DFT results

According to PBE+D3(BJ), a neutral Ti vacancy (next to 6 S) in Ti2Sn2S7Se (P3m1) (36-atom cell, from the pure elements) has a formation enthalpy of 5.35 eV. According to SCAN, the neutral O vacancy (next to 1 Ga and 2 In) in AlGa$_2$InO$_6$ (Cm, #8) (periodic cell with 30 atoms) has a calculated largest spacing between adjacent energy levels near the Fermi level of 3.048 eV and a calculated gap between the highest occupied and lowest unoccupied levels of 3.048 eV. According to DFT-PBEsol, LiGaSi (F-43m) has an isotropic Poisson ratio (VRH) of 0.215, a v$_L$ (polycrystal) of 6.011 km/s, a transverse sound velocity v$_t$ of the polycrystalline aggregate of 3.622 km/s and a Debye temperature from elastic wave velocities of 465.7 K. At the DFT-PBEsol level, Ga at the Ge position (next to 3 C and 1 Ge) in Ge$_2$SiC (Cm, #8) (doped with 25% gallium) (remark: doubtful) shows a unit-cell parameter c of 5.985 Å, a mean dopant-site bond length (CN = 4) of 2.213 Å and a change in cell volume per atom of -2.084 %. According to AM05, Hf substituting for Y in YAlO3 (Imma) (1 in 8) (remark: doubtful: it includes the strain energy of another functional's geometry) has a substitution energy of 3.38 eV. According to optB88-vdW, ReWMoO9 (P3m1) has a DOS within ~0.4 eV of E$_F$ of 0.141 states/eV per atom. At the DFT-PBEsol level, the (100) CoIrGeSi surface (P2$_1$, #4) (9.3 Å thick) shows a DOS within ~0.2 eV of E$_F$ of 0.833 states/eV per atom. At the DFT-PBE level, bromine on the selenium site (Br_Se) in ordered MgS0.25Se0.25Te0.5 (Pm) (substitution level 1/4) shows a unit cell dimension a of 7.679 Å, a b lattice parameter of 4.379 Å, a unit-cell parameter c of 7.550 Å, a mean dopant-site bond length (CN = 4) of 2.919 Å and a change in cell volume per atom of 1.604 %. According to DFT-PBEsol, Mg$_4$AsCl$_5$ (P-62m, #189) has a low-frequency dielectric constant of 10.1. According to PET-OMAD-S (machine-learned potential), CuBiTeSe (Pmc21) has an atomic volume of 26.7 A^3/atom. At the DFT (LDA) level, the (001) B20 MnSi surface (4.4 Å thick) shows a vacuum work function of 4.66 eV. According to DFT-r2SCAN, the neutral Al vacancy (site 4 of 4) in Al$_7$Cu (C2/m, #12) (periodic cell with 24 atoms) has a DOS within ~0.4 eV of E$_F$ of 0.381 states/eV per atom.